First-principles data

crystal & system & theory & EA [eV] \\
\hline
SnSSe & sheet & HSEsol & 5.19 \\